DFT results

C$_{7}$H$_{5}$IO$_{2}$ in #4, at 3 GPa by rVV10 (remark: without LO-TO splitting) → highest zone-center phonon frequency 3154 cm⁻¹
Ni$_{5}$Al$_{3}$ intermetallic in #156, no spin by optPBE-vdW → volume 12.5 Å³ per atom